HSE06 predicts that iridium incorporated on the aluminum sublattice in alpha-alumina [#167] (net charge -2, spin quantum number 1, approx. C3 local symmetry) (remark: this charge is never the stable one) has a spin population summed over all Al atoms of 0.01 electrons, a spin population summed over all Ir atoms of 1.54 electrons and a spin population summed over all O atoms of 0.45 electrons.
DD-PBE0 on HSE06 geometries predicts that Si on Al's site next to interstitial N in wurtzite AlN [P63mc] (charge -1, spin 1/2, about C1 symmetry) (remark: this charge is never the stable one) has a spin population summed over all Al atoms of 0.30 electrons, a spin population summed over all N atoms of 0.39 electrons and a spin population summed over all Si atoms of 0.32 electrons.